Computed values

We ran PBEsol on the band of the Si-C stretch of CH2 bonded to C and Si (mixed with the skeletal bend at Si bonded to C, two Cl and O; one mode per cell) at the reacting site before the step O-H* + O-Si(nPr)Cl2* → (O)2Si(nPr)Cl* + HCl (earlier: Si(nPr)Cl3 binds at O-H and loses Cl as HCl) on amorphous SiO₂ slab bearing 4.1 OH per square nanometer of surface (in-plane cell area of 1.5 nm²) (remark: not checked against measurements; one small patch, and a learned potential made the glass; rough, from few k-points) and found that its in-plane IR intensity per cell (x + y) is 51 km/mol.